We ran PBEsol on Cs2Te3 (space group Cmc21) (-2% uniaxial strain along [100]) and found that its electron effective mass is 0.73 m_e.

When ordered W0.5Mo0.5N (space group P-6m2, #187) (keeping the NbMoN2 lattice) is calculated with PET-OMat-S (machine-learned potential), the elastic Debye temperature is 457.6 K.

We ran HSE06 on TiSiGe (space group Amm2, #38) (+1.5% equibiaxial strain in (010), other strain components zero) and found that its calculated band gap is 0.0 eV.

We ran PET-MAD-S 1.6 (machine-learned potential) on Nb2Pb (space group I4/mmm) and found that its shear modulus (Hill average) is 58.94 GPa, its Young's modulus (Hill average) is 153.5 GPa, its elastic constant C11 is 203.6 GPa, its elastic constant C12 is 113.5 GPa, its elastic constant C13 is 83.76 GPa and its elastic constant C33 is 199.5 GPa.